First-principles data

Task: estimate the r2SCAN result for Pd$_{2}$Ga$_{3}$ (space group P$\bar{3}$m1, no. 164).
Answer: average DOS within approximately ±0.2 eV of the Fermi level 0.264 states/eV per atom